Q: What does DFT (r2SCAN) give for Cu5O4F (Cmmm)?
A: The theoretical Eg is 0.00 eV.

Q: What does hybrid DFT (HSE06) give for Be4SiO3N2 (Cmc21)?
A: The theoretical Eg is 7.05 eV.

Task: estimate the DFT (r2SCAN) result for AlSc2La3O9 (P2_1/c).
Answer: theoretical Eg 4.67 eV

Task: estimate the r²SCAN+rVV10 result for Sc3AsSe6 (C2/c).
Answer: theoretical Eg 1.03 eV